{"compound": "IrCl(CO)3 adsorbed on the Al/Ir-terminated IrAl(110) surface", "method": "optB88-vdW//rev-vdW-DF2", "remark": "the same calculation in rev-vdW-DF2 missed its lab check on binding energies; some starts fell apart, so it may be short-lived", "G_ads (harmonic), 10 Pa, 200 °C [eV]": -1.43, "G_ads (harmonic), 10 Pa, 300 °C [eV]": -1.13, "G_ads (harmonic), 10 Pa, 400 °C [eV]": -0.83}
{"compound": "alpha-quartz SiO2", "system": "Zr interstitial defect, most stable configuration on the diffusion path", "method": "DFT (PBEsol)", "remark": "the supercell may bias an open shell's anisotropy; not checked against measurements", "lowest principal value of the elastic dipole tensor for q = +2, E_F = E_VBM (positive = expansive) [eV]": -1.0, "intermediate principal value of the force dipole tensor (elastic dipole, positive for dilation of the crystal) in the +2 charge state, E_F at the valence band top [eV]": 0.4, "P_max(q = +2, E_F = E_VBM), largest eigenvalue of the elastic dipole tensor (positive = expansion) [eV]": 6.0}
{"compound": "a Ge dangling bond (backed by three Ge) near the interface of HfO2 on Ge(001)", "system": "0.7 Å into the Ge from interface 2, the lower (001) face of Ge against HfO2, total charge 0, reaction: Ge• + H2 → Ge-H + H", "method": "HISS", "remark": "one path at one site in one model; the released atom ends up bonded, not free; an end point may not be fully relaxed; may include a change elsewhere in the stack; more than one step, with one saddle converged; not checked against measurements", "apparent reaction barrier measured from the isolated neutral dangling bond and gaseous H2 [eV]": 1.21}
{"compound": "the 180° domain wall on (10-10) in wurtzite MgTe", "system": "the zigzag inversion boundary IDB*", "method": "HSE06 on r2SCAN+rVV10 geometries", "remark": "not checked against measurements; small changes of the gap are unreliable", "calculated VBM–CBM gap (of a single domain, on the supercell's k-mesh) [eV]": 3.32, "calculated VBM–CBM gap (with the walls, on the supercell's k-mesh) [eV]": 3.28, "valence band edge relative to the single-domain value [eV]": 0.06, "conduction band edge relative to a single domain's [eV]": 0.02}
{"compound": "vacancy-compensated La-doped Pca2₁ Hf0.5Zr0.5O2, La on 6.25% of cation sites and vacancies on 1.56% of O sites", "system": "(001) layer biaxially strained by +1%, one Hf15Zr15La2O63 quasirandom cell, no configurational averaging", "method": "r2SCAN+rVV10", "volume per cation [Å^3]": 34.64, "mean anion polar displacement (fluorite reference) [Å]": 0.266, "half the trace of the in-plane stress tensor (tensile positive) [GPa]": 4.1}
{"compound": "MgO", "space_group": "Fm-3m", "system": "substitutional As on the Mg site", "method": "DD-RSH-CAM", "remark": "a charge may not be stable; the host's gap may be too wide", "(0/-) defect level above the top of the valence band [eV]": 6.90, "(0/-) defect level below the bottom of the conduction band [eV]": 1.63, "(-/2-) defect level above the top of the valence band [eV]": 6.99, "(-/2-) defect level below the bottom of the conduction band [eV]": 1.53, "(2-/3-) defect level above the top of the valence band [eV]": 7.14, "(2-/3-) defect level below the bottom of the conduction band [eV]": 1.39}
{"compound": "Rh_Mo defect 5.0 Å beneath the Si-terminated surface of tetragonal MoSi2(112)", "method": "rev-vdW-DF2", "remark": "this method missed its lab check on pure metals", "substitutional formation energy E_form (Rh supplied by solid rhodium, Mo removed to solid molybdenum) [eV]": 0.46}
{"compound": "Si-I", "system": "F interstitial defect next to C on a lattice site, charge -1, Cs but nearly C2v symmetry, local vibrational mode: the 2nd highest of 3", "method": "r2SCAN meta-GGA", "harmonic vibrational frequency [1/cm]": 646, "harmonic wavenumber for a supercell of 64 lattice sites with single-k-point sampling [1/cm]": 640, "ω_harm (¹²C → ¹³C at the defect's C) [1/cm]": 625}
{"compound": "β-Si3N4", "space_group": "P63/m", "system": "Si interstitial, total magnetic moment 1 μB for q = +1 and 0 μB for q = 0", "method": "HSE06 + one-dimensional multiphonon theory", "remark": "the spin is unsure; other routes probably dominate; depends on where the coupling is taken; such values missed their lab check badly, and real capture can be far faster", "electron-capture cross section of the +1 charge state at 300 K, direct multiphonon process [cm²]": 3e-19, "electron-capture cross section of the +1 charge state at 150 K, direct multiphonon process [cm²]": 4.5e-19, "electron-capture cross section of the +1 charge state at 450 K, direct multiphonon process [cm²]": 3.3e-19, "C_n (300 K, direct multiphonon capture, defect charge q = +1 before capture) [cm³/s]": 4.1e-12, "thermal activation energy of σ_n near 300 K, electron capture at q = +1 [eV]": -0.01}
{"compound": "HexSH adsorbed on Ru(0001), with a quarter layer of O in hcp hollows (2×2)", "system": "adsorbed as the whole molecule, 0.99 per square nanometre", "method": "r2SCAN+rVV10", "remark": "not checked against measurements", "energy of adsorption, negative when adsorption is favorable [eV]": -2.22}
{"compound": "reaction [BF2(OH)2]⁻(aq) ⇌ [BOF2(OH)]²⁻(aq) + H⁺(aq)", "method": "DLPNO-CCSD(T)/CBS//B3LYP-D4 plus ωB97M-V/SMD solvation with no outer waters and a literature proton hydration energy", "remark": "the same calculation in ωB97M-V/SMD missed its lab check; the method's mean absolute error on like measurements is 4.4 log units", "−log K_a at 25 °C": 30.7}
{"compound": "gas-phase silylation Rh(hfac)(CO)2 + Si2H6 → Rh(SiH3)(CO)2 + SiH3OC(CF3)(CHC(CF3)(O))", "system": "hfac: hexafluoroacetylacetonate", "method": "ωB97X-D3(BJ)", "singlet TS entropy with respect to the isolated reactants (step 2 of 2, 298 K, 1 bar) [J/(mol K)]": -166.7, "ΔZPE‡ relative to separated reactants (singlet path, step 2 of 2) [kJ/mol]": 4.5}
{"compound": "elementary step C2H2* → 2CH* on the Rh(211) surface", "method": "harmonic transition-state theory on r2SCAN+rVV10//rev-vdW-DF2", "remark": "the same calculation in rev-vdW-DF2 missed its lab check on barriers; a much lower path may exist; the slab's lower magnetic state isn't used", "lg(k_fwd/s⁻¹) at 200 °C": 0.1, "lg(k_fwd/s⁻¹) at 300 °C": 2.4, "lg(k_fwd/s⁻¹) at 400 °C": 4.0, "log10 of the reverse rate constant in s⁻¹ at 300 °C, per site at unit coverages": -2.3, "common logarithm of the reaction probability per molecule striking the surface from the gas at 300 °C": 0.0}
{"compound": "an intermediate of the gas-phase ligand exchange ScBr3 + AlH3 → ScHBr2 + AlH2Br", "system": "singlet, with both the old and the new bonds", "method": "PBE0-D3(BJ)//ωB97X-D3(BJ)", "remark": "not checked against measurements", "ΔH(298 K) relative to separated reactants [kJ/mol]": -149.3}
{"compound": "ZnInGaO4", "space_group": "R3m", "system": "Sr on In's site", "method": "HSE06 hybrid DFT", "nearest-neighbour distance d_NN of Sr (neighbour: O), charge -1 [Å]": 2.40, "off-centre displacement of the Sr atom at charge -1 [Å]": 0.02}
{"compound": "amorphous Al2O3 with 7.2 OH per nm²", "system": "reaction O-H* + AlMe3 → O-AlMe2* + CH4 (AlMe3 = trimethylaluminium), 1.11 nm² cell, gas at 10 Pa", "method": "transition-state theory on r2SCAN+rVV10", "remark": "this method missed its lab check on sticking probabilities; a lower path may exist; includes a surface proton's move; one patch of a glass that a learned potential made; the slab has a lower form", "log₁₀ of the net reaction rate per surface site (s⁻¹) at 150 °C, side reactions ignored": 4.5, "log₁₀ of the net reaction rate per surface site (s⁻¹) at 250 °C, side reactions ignored": 4.4, "log₁₀ of the net reaction rate per surface site (s⁻¹) at 350 °C, side reactions ignored": 4.4, "log₁₀ of the net reaction rate per surface site (s⁻¹) at 450 °C, side reactions ignored": 4.4}